{"compound": "dehydrated amorphous SiO2 surface exposing strained silicon atoms and bearing 1.4 free OH groups per square nanometer", "system": "F atom (bonded to Si of the surface; one of 2 alike) of reacted ClF3 (split into ClFO (with O from the slab, with no bond to the surface) and 2 × F (on Si)), 0.69 nm⁻² coverage", "method": "r²SCAN ΔSCF on r²SCAN+rVV10 geometries", "remark": "not checked against measurements; one small patch, and a learned potential made the glass; the surface is metastable, as it has a lower form; other products may be lower", "core-level F 1s binding-energy shift (relative to F bonded to Cl in gaseous ClF3, the mean over its unlike such atoms) [eV]": -0.69, "initial-state part of the F 1s shift (relative to F bonded to Cl in gaseous ClF3, the mean over its unlike such atoms) [eV]": -1.09, "final-state (screening) part of the F 1s shift (relative to F bonded to Cl in gaseous ClF3, the mean over its unlike such atoms) [eV]": 0.40}